{"compound": "AgAuTe2", "space_group": "C2/m", "method": "DFT (r2SCAN)", "lowest zone-center optical phonon frequency (negative if imaginary) [1/cm]": 35.32}
{"compound": "RbCa2Cl5", "space_group": "Immm", "system": "[010], [100] shear strain component = +2.4%", "method": "DFT (PBEsol)", "lowest zone-center optical phonon frequency (negative if imaginary) [1/cm]": 39.13}
{"compound": "Sn5Ge4Si", "space_group": "Imm2", "system": "at 4 GPa", "method": "PET-OMat-S (machine-learned potential)", "lowest zone-center optical phonon frequency (negative if imaginary) [1/cm]": 26.55}
{"compound": "LaAlTa2O8", "space_group": "Imm2", "method": "MACE-MPA-0 (machine-learned potential)", "lowest zone-center optical phonon frequency (negative if imaginary) [1/cm]": 57.66}
{"compound": "Hf2CoN", "space_group": "Cmcm", "method": "DFT (r2SCAN)", "lowest zone-center optical phonon frequency (negative if imaginary) [1/cm]": 28.83}
{"compound": "double perovskite Ba2ScSbO6", "system": "+2.25% biaxial strain parallel to (001), zero out-of-plane strain", "method": "DFT (PBEsol)", "lowest zone-center optical phonon frequency (negative if imaginary) [1/cm]": 91.00, "one-third of the trace of the high-frequency dielectric tensor": 4.646, "directionally averaged long-wavelength refractive index": 2.155, "optical anisotropy Δn (ne − no)": 0.006}
{"compound": "CaCu2Ga3", "space_group": "P6/mmm", "method": "DFT (PBEsol)", "lowest zone-center optical phonon frequency (negative if imaginary) [1/cm]": 65.26, "phonon-limited in-plane resistivity ρab at 300 K [μΩ-cm]": 11.72, "phonon-induced electrical resistivity in the c direction at 300 K [μΩ-cm]": 9.164, "e-ph coupling constant": 0.354, "electron MFP at 300 K [nm]": 12.73}
{"compound": "ScAgGaSn", "space_group": "Pmmm", "method": "vdW-DF2", "lowest zone-center optical phonon frequency (negative if imaginary) [1/cm]": 41.47}
{"compound": "lithium tellurite", "space_group": "P321", "method": "DFT (r2SCAN)", "lowest zone-center optical phonon frequency (negative if imaginary) [1/cm]": -252.3, "one-third of the trace of the high-frequency dielectric tensor": 3.387, "directionally averaged long-wavelength refractive index": 1.841, "optical anisotropy Δn (ne − no)": -0.129}
{"compound": "Co2Al2Si", "space_group": "P-3m1", "system": "under uniaxial strain of -2% in the [0001] direction", "method": "DFT (PBEsol)", "lowest zone-center optical phonon frequency (negative if imaginary) [1/cm]": 234.8}
{"compound": "O3-nickel dioxide", "method": "LDA+U", "lowest zone-center optical phonon frequency (negative if imaginary) [1/cm]": 553.5}
{"compound": "GeCu2O4", "space_group": "C2/c", "system": "under uniaxial strain of +2.4% in the [100] direction", "method": "DFT (r2SCAN)", "lowest zone-center optical phonon frequency (negative if imaginary) [1/cm]": 112.4}